Crystal & System & Theory & Remark & Gibbs free energy barrier at 80 °C (largest rise from the reactants or any preceding minimum) [kJ mol⁻¹] & log10(k$_{Eyring}$/s⁻¹) per bond at 80 °C with 1 mol/L pre-associated etchant \\
\hline
reaction of HCl with Al(OH)$_2$(H$_2$O)–NHAl(OH)$_2$(H$_2$O) (model compound for AlN) that cleaves the Al–N linkage in aqueous solution & with 3 extra waters treated explicitly, 1 mol L⁻¹ preassembled etchant, direct pathway involving no adduct & ωB97M-V/SMD//B3LYP-D4 & this method missed its lab check; the change with temperature is unreliable; the metal has fewer neighbors than in many solids, so may react far more easily than its film; the metal may hold too few waters; ωB97M-V's barriers on metals are below measured ones; forms with a further bridge, which can be much lower, were left out & 62.0 & 3.7 \\